r2SCAN+U run on Tl₂NpF₆ [Cmcm, #63] finished: magnitude of the spin contribution to the neptunium magnetic moment in the presence of SOC = 2.48 μB, total spin magnetization with SOC = 2.87 μB per formula unit
r2SCAN run on Mn₂PdAu₉ [P4/mmm, #123] finished: magnitude of the spin contribution to the manganese magnetic moment in the presence of SOC = 4.36 μB
r2SCAN run on Hf₂Mo₃Cr [R3̄m, #166] finished: magnitude of the spin contribution to the hafnium magnetic moment in the presence of SOC = 0.16 μB, magnitude of the spin contribution to the chromium magnetic moment in the presence of SOC = 1.90 μB
r2SCAN+U run on VSb₃(PO₄)₄ [Pm, #6] finished: magnitude of the spin contribution to the vanadium magnetic moment in the presence of SOC = 1.49 μB, total spin magnetization with SOC = 2.00 μB per formula unit
r2SCAN+rVV10 run on Fr₂NaYbI₆ [Fm3̄m, #225] finished: magnitude of the spin contribution to the ytterbium magnetic moment in the presence of SOC = 0.58 μB
r2SCAN run on Cs₂Ca₂NpO₆ [C2/m, #12] finished: magnitude of the spin contribution to the neptunium magnetic moment in the presence of SOC = 0.95 μB, total spin magnetization with SOC = 0.94 μB per formula unit
r2SCAN run on Ce2ThSi6 [P6/mmm] finished: magnitude of the spin contribution to the cerium magnetic moment in the presence of SOC = 0.68 μB
r2SCAN run on Cr₅Pt₃ [Cmmm, #65] finished: magnitude of the spin contribution to the chromium magnetic moment in the presence of SOC = 3.09 μB, total spin magnetization with SOC = 3.43 μB per formula unit
r2SCAN run on V₄Ir₅Zn [P4/mmm, #123] finished: magnitude of the spin contribution to the vanadium magnetic moment in the presence of SOC = 0.72 μB
r2SCAN run on Sr2RhSnO6 [P21/c] finished: magnitude of the spin contribution to the rhodium magnetic moment in the presence of SOC = 0.47 μB
r2SCAN run on Hf₂Co₁₇ [R3̄m, #166] finished: magnitude of the spin contribution to the hafnium magnetic moment in the presence of SOC = 0.40 μB, magnitude of the spin contribution to the cobalt magnetic moment in the presence of SOC = 1.84 μB, total spin magnetization with SOC = 27.63 μB per formula unit
r2SCAN+rVV10 run on Rb₂Pa₂PuTe₆ [C2/m, #12] finished: magnitude of the spin contribution to the protactinium magnetic moment in the presence of SOC = 1.10 μB, magnitude of the spin contribution to the plutonium magnetic moment in the presence of SOC = 5.05 μB, total spin magnetization with SOC = 7.68 μB per formula unit